Computed values

formula  symmetry  case  theory  remark  conduction-band effective mass [m0]
ordered Sc0.5In0.5N  Cm  -  PBEsol  -  0.47
SnTiPb2O6  Amm2  +2.4% shear deformation between [010] and [001]  TPSS  doubtful: the cells may differ in a second way, such as a distortion that only some of them made, so their differences needn't come from the stated change  0.36
SnTiS2Se2  P3m1  lattice fixed to that of HfSnS2Se2  optB88-vdW  doubtful  0.69
ordered Ge0.25Si0.75O2  C2  (001) in-plane biaxial strain of +1%  r2SCAN  -  0.58